First-principles data

* Zn5Se3Te2 (R3m): DFT-HSE06 formation enthalpy -0.7 eV atom⁻¹
* Cd4Zn2Se5Te (P3m1): N12 formation enthalpy -0.5 eV atom⁻¹
* Ba4BiSb3O10 (P1): optB86b-vdW (remark: doubtful: it includes the strain energy of another functional's geometry) formation enthalpy -2.3 eV atom⁻¹
* MoRh₆Sn (P4/mmm): DFT-PBEsol formation enthalpy -0.3 eV atom⁻¹
* K₆O₂S (P3̄1m): MACE-MPA-0 (machine-learned potential) formation enthalpy -1.0 eV atom⁻¹
* Nb₂Mo₂V₃CrC₄ (I4mm): DFT-HSE06 formation enthalpy -0.3 eV atom⁻¹
* AgSbSn (Amm2): PET-OMat-S (machine-learned potential) (remark: doubtful: it relaxed to a cell whose proportions differ from the given one's by over 8%) formation enthalpy 0.1 eV atom⁻¹
* Ta4NbN5 (P-6m2): DFT-HSE06 formation enthalpy -1.3 eV atom⁻¹
* Sc₆AlSnC₂ (Fm3̄m): TM formation enthalpy -0.8 eV atom⁻¹
* RhAl₃ (Cmcm): TPSS formation enthalpy -0.6 eV atom⁻¹
* HfTa₃C₄ (Pm3̄m): DFT (LDA) formation enthalpy -0.8 eV atom⁻¹
* ordered Mg₀.₅Zn₀.₅SiAs₂ (Pc): DFT-PBEsol formation enthalpy -0.2 eV atom⁻¹